First-principles data

At the r2SCAN level, LaCoNiGa5 (Imm2) shows an average distance d_avg from Ni to the 7 nearest atoms of 2.436 angstrom.